formula  space group  system  method  remark  result
cassiterite (tin(IV) oxide)  -  Fe_Sn, -1 charge state with 5 unpaired e⁻  r²SCAN + T-matrix  not checked against measurements; the defect's scattering is probably a little low; a charged defect's resonance can depend on the cell's size; leaves out scattering by the defect's spin or reorientation  lowest resonant phonon-scattering frequency, sharp or broad, from the scattering phase shifts 4.1 THz
Ga-Zn-O in the amorphous phase (Ga:Zn at. ratio 5:1)  -  O atom (bonded to 3 Ga at 1.84 to 1.99 Å), undefected host, quenched structure no. 4  HSE06 on r²SCAN geometries  such values missed their lab check; a learned potential made the glass  oxygen-17 quadrupolar coupling C_Q 5.55 MHz
isolated Cu adatom on Rh(111) covered with 0.25 ML of O  -  -  r²SCAN+rVV10  not checked against measurements; the program warned about an electronic state; the slab's magnetism may be an artefact; the added element's arrangement is assumed  activation energy for adatom hopping along the easiest direction 0.489 eV
α-cristobalite SiO₂(101) surface with 4.9 single silanol groups per nm²  -  band of the Si-O stretch of O bonded to Hf and Si (mixed with the Hf-O stretch of O bonded to Hf and Si; one mode per cell) at the reacting site before the step Hf-O-H* + GaMe3 → Hf-O-GaMe2* + CH4 (earlier: HfCl4 binds at O-H and loses Cl as HCl, then H2O replaces the grafted group's Cl with OH, releasing HCl (three times)), cell area 1.6 nm²  rev-vdW-DF2  such values missed their lab check in r2SCAN+rVV10  ν̃_harm 1020 1/cm
amorphous indium gallium zinc oxide (In:Ga:Zn = 1:2:1 in atomic ratio) with interstitial oxygen  -  at a site where it rests at charge 0 as a peroxide ion, with O bonded to In at 2.11 Å, Zn at 2.11 Å, and O bonded to Ga at 1.85 Å, In at 2.32 Å  DFT (r2SCAN)  a learned potential made the glass; not checked against measurements, and a related check on crystals missed; one site in one model  (0/−2) defect level above the top of the valence band 0.53 eV
bare a-InGaZnO₄ modified by 2:1 F-for-O replacement (7.7/nm²)  -  recoil ejection of ZnF from the surface, kick along the outward normal to the group ZnF as a whole with ligands that it shared with its neighbours, which has 1 Zn-O, 3 Zn-F and 1 F-Ga bonds to the surface and whose Zn lies 1.01 Å below the highest atom, 1.16 nm² cell at 0 K, one trajectory after a recoil of 7.113 eV  r²SCAN molecular dynamics  may be off, as the trajectory didn't conserve energy well; a learned potential made the glass  ΔE_pot at 147.83 fs 4.08 eV; ΔE_pot at 188.89 fs 5.12 eV; ΔE_pot at 227.89 fs 5.09 eV
In-Ga-O in the amorphous phase (In:Ga at. ratio 2:1)  -  O atom (bonded to 3 In and 1 Ga; 3.66 Å from the defect) at an O vacancy (charge +2; the missing O was bonded to 2 In and 1 Ga; nearest metals In at 2.2 Å, In at 2.2 Å, Ga at 2.9 Å, In at 3.1 Å and Ga at 3.2 Å)  DFT (r2SCAN)  not checked against measurements; a learned potential made the glass; without the cell's charged background, about 0.2 eV higher per unit of positive charge; with the core hole its sign may differ  O 1s BE shift (initial state only) vs. mean O BE of the defect-free film 0.14 eV; change in the atom's initial-state O 1s binding energy on introducing the defect -0.20 eV
the aqueous cleavage of the Si-O bond of SiF3-OTi(OH)3 (a cluster model of a silicate of Ti) by OH⁻  -  3 further explicit waters, etchant at 1 mol/L, an alternative to the lowest path found, associative path  ωB97M-V/C-PCM//B3LYP-D4  this method missed its lab check; the metal has fewer neighbors than in many solids, so may react far more easily than its film; the metal may hold too few waters; forms with a further bridge, which can be much lower, were left out  free energy of activation ΔG_act (25 °C, max. rise from reactants or any prior minimum) 59.7 kJ/mol
GaCl3 adsorbed on Si(111), with one H on each top Si atom  -  coverage 0.87 per nm², intact  r²SCAN+rVV10  -  net atoms-in-molecules (Bader) charge on the adsorbate -0.11 e; adsorption-induced vacuum level shift 0.77 eV
dinickel silicide  Pnma, no. 62  free-standing 0.74 nm thick (010) film, 4-monolayer film, J ∥ [001], 300 K  DFT (r2SCAN)  not checked against measurements  ballistic conductance per unit width 6.68 G₀/nm; conductance per unit cross-section in the ballistic limit 0.699 ×10¹⁵ S/m²; ballistic conductance per unit area relative to bulk 1.16; relative conductivity σ/σ_bulk (constant-τ approximation, same τ for both) 0.738
fluorine substituting for oxygen in amorphous indium gallium oxide with In:Ga = 1:2  -  site mean  HISS  a learned potential made the glass; not checked against measurements  Fermi level, counted upwards from the conduction band minimum, at which the ion takes two electrons and parts into a neutral O vacancy and a distant ion (charge +1) 0.13 eV
α-aluminum(III) oxide  R3̄c, no. 167  Ge_Al-Zn_Al complex, charge +1, spin 1/2, about C1 symmetry, nucleus: O with 3 Al at 1.86 to 1.95 Å and 1 Zn at 1.92 Å, 3.93 Å from the atom with the most spin  hybrid DFT (HSE06)  -  isotropic hyperfine interaction with the oxygen-17 nucleus -23.0 MHz; electron–nuclear dipolar coupling constant T for ¹⁷O (A∥ = A_iso + 2T) -28.4 MHz; ¹⁷O CQ -4.22 MHz; asymmetry parameter of the electric-field-gradient (EFG) tensor 0.74; Voronoi atomic spin population ρ 0.166 electrons; PAW-sphere s spin population of the atom 0.004 electrons
monoclinic hafnium(IV) oxide  -  F_O-La_Hf complex, O site (3 × Hf, 2.04–2.14 Å), q = -2  DFT (r2SCAN)  -  Bader atomic charge at a single O site (distance to defect centre: 2.4 Å) -1.29 e; Bader atomic charge at a single Hf site (distance to defect centre: 2.4 Å) 2.43 e; Bader atomic charge at a single Hf site (distance to defect centre: 2.5 Å) 2.17 e; Bader atomic charge at a single O site (distance to defect centre: 2.6 Å) -1.33 e; Bader atomic charge at a single O site (distance to defect centre: 2.7 Å) -1.35 e; O QTAIM charge (single atom, 2.9 Å from the defect centre, lower-valued of 2 site types there) -1.34 e
hydrogen-passivated (2×1) reconstruction of the germanium (001) surface, outside the reaction site  -  reaction I* + H* → HI(g) (recombinative desorption) at the two atoms of one dimer (Ge-I and Sn-H), 2.56 nm² surface cell  transition-state theory on RPBE//r²SCAN+rVV10  r2SCAN+rVV10 missed its lab check on barriers; the products lie above the transition state  log10[k(300 °C)/s⁻¹] 2.4; log10[k(400 °C)/s⁻¹] 4.0; log10[k(500 °C)/s⁻¹] 5.3
Ga-Zn-O in the amorphous phase (Ga:Zn at. ratio 2:1)  -  Zn atom (bonded to 3 O and 1 H; to 3 O without the defect; 1.73 Å from the defect) at interstitial H (charge -1; as H on metal; nearest metals Zn at 1.7 Å, Zn at 1.7 Å, Ga at 2.5 Å, Ga at 3.1 Å and Ga at 3.3 Å)  LAK on r²SCAN geometries  such values missed their lab check; a learned potential made the glass; usually not the lowest form at this charge; includes a lasting rearrangement of the glass  ⁶⁷Zn quadrupolar coupling constant C_Q 21.0 MHz
zinc-blende gallium monoarsenide  F4̄3m, no. 216  Si_As-Te_As complex, charge 0, atom: Ga with 1 Si at 2.36 Å, 2 As at 2.44 Å and 1 Te at 2.71 Å, 2.4 Å from the defect  DFT (r2SCAN)  -  ground-state partial charge on gallium from Bader analysis 0.45 e; defect-induced change in the Bader charge on gallium -0.22 e
amorphous In-Ga-Zn-O (In:Ga:Zn = 5:1:3)  -  O atom (bonded to 2 In and 2 Zn; 3.01 Å from the defect) at an O vacancy (charge +2; the missing O was bonded to 1 In and 3 Zn; nearest metals Zn at 2.2 Å, In at 2.2 Å, Zn at 2.3 Å, Zn at 2.3 Å and In at 2.8 Å)  LAK on r²SCAN geometries  such values missed their lab check; a learned potential made the glass  oxygen-17 quadrupolar coupling C_Q -1.91 MHz
α-quartz germanium(IV) oxide  -  Al_Ge-P_Ge complex, charge-state-specific ground-state geometry  DFT (r2SCAN)  the supercell may bias an open shell's anisotropy; not checked against measurements  P_min (q = +1, EF at VBM), lowest principal value of the elastic dipole tensor Pij (P > 0 for expansion) -3.0 eV; elastic dipole P_mid (intermediate eigenvalue, positive for outward expansion of the crystal), charge +1, EF = VBM -2.3 eV; P1 in the +1 charge state for EF = Ev (elastic dipole principal values ordered P1 ≥ P2 ≥ P3, positive for dilatation of the crystal) 0.5 eV
aqueous conversion of [As(C3H2O4)(OH)2]⁻ (seesaw, singlet, ligand bound by 2 carboxyl O) to [AsO(C3H2O4)]⁻ (trigonal pyramidal, singlet, ligand bound by 2 carboxyl O)  -  balanced by liquid water; ligand, in any protonation state: malonate  ωB97M-V/SMD//B3LYP-D4 with no outer waters  not checked against measurements  change in standard Gibbs free energy at 25 °C 12.7 kJ/mol
rhombohedral lanthanum aluminium oxide  -  Siᵢ, at the global minimum of its migration energy profile  DFT (r2SCAN)  rough, as the host's stress is far from linear; depends on the cell's size; a rival form or path lies close; not checked against measurements  P_min (q = +4, EF at VBM), lowest principal value of the elastic dipole tensor Pij (P > 0 for expansion) 18.6 eV; elastic dipole P_mid (intermediate eigenvalue, positive for outward expansion of the crystal), charge +4, EF = VBM 28.2 eV; P1 in the +4 charge state for EF = Ev (elastic dipole principal values ordered P1 ≥ P2 ≥ P3, positive for dilatation of the crystal) 58.2 eV
diamond-cubic germanium  -  N_Ge-V_Ge complex, at the measured lattice, charge 0, spin 1/2, about Cs symmetry, nucleus: Ge with 4 Ge at 2.45 to 2.46 Å, 4.13 Å from the atom with the most spin  hybrid DFT (HSE06)  probably depends on the cell's size; sensitive to the k-mesh; rough, as it's sensitive to the k-mesh; the isotropic part lacks core polarization  germanium-73 hyperfine tensor eigenvalue closest to zero -4.39 MHz; ⁷³Ge hyperfine principal value A2 (ordered by magnitude) -4.54 MHz; principal ⁷³Ge HFCC of greatest magnitude -11.2 MHz
gaseous Si(vinyl)  -  name: vinylsilicon  binary-encounter-Bethe (BEB) theory on G0W0 levels//ωB97X-D3(BJ)  not checked against measurements  total electron-impact ionization cross section at 8 eV 0.201 Å²; total electron-impact ionization cross section at 10 eV 0.654 Å²; total electron-impact ionization cross section at 12 eV 1.52 Å²; total electron-impact ionization cross section at 15 eV 2.86 Å²; total electron-impact ionization cross section at 20 eV 5.03 Å²; total electron-impact ionization cross section at 30 eV 7.77 Å²
Mo(211) + 6.2 S/nm² (adsorbed on the bare surface)  -  reaction H2S(g) → S(surface) + H2(g), 0.97 nm² surface cell  rev-vdW-DF2//r²SCAN+rVV10  r2SCAN+rVV10 missed its lab check; r2SCAN+rVV10's magnetism here may be an artefact  coverage-averaged reaction energy, 0 → this coverage -2.75 eV
Nb adsorbed on free-standing single-layer 2H-WS₂  -  -  hybrid DFT (HSE06)  the same atoms are lower as another defect; not checked against measurements  binding energy of the free neutral atom to the sheet (positive if bound) 1.54 eV